ScGaO3 in C2/m, [001], [010] shear strain component = +2.25% | DFT-PBEsol | E(ε) − E(0) 1.099 meV per atom | shear stress component 1.320 GPa
SnSi3C4 in Amm2, under uniaxial strain of -1.6% in the [100] direction | DFT-PBE | calculated band gap 0.67 eV
YIn3N4 in Pm-3m | DFT-r2SCAN | atomic volume 13.2 Å^3/atom
defect chalcopyrite ZnGa2Se4 in I-4, +2% biaxial strain in the (001) plane | DFT-PBE | electron effective mass 0.14 m_0
Ag3PS3 in R3c | DFT-r2SCAN | calculated min. direct gap 1.998 eV
PbGa9 in C2, on the lattice of PbSi9 | DFT-PBEsol | mean distance to the closest neighbouring atom 2.576 Å | mean first-shell distance ⟨R⟩ for the Ga site 2.700 Å
Pb2SnHfO6 in P4/mmm, fixed Pb2SnTiO6 cell | optB88-vdW | calculated min. direct gap 2.651 eV
MoO3, isolated sheet, both in-plane lattice constants changed by +1% | DFT (LDA) | electron affinity χ 6.87 eV